Calculated properties

* [Cu(C6H5N3)2(H2O)4]²⁺ in aqueous solution, octahedral, doublet, ligand bound by 2 ring N, protonated at ring N ×2; ligand, in any protonation state: benzotriazole: B3LYP-D4/C-PCM with no outer waters Cu–N(ring) bond length 2.005 angstrom, shortest Cu–OH2 bond length 2.053 angstrom, longest Cu–O(H2O) bond 2.375 angstrom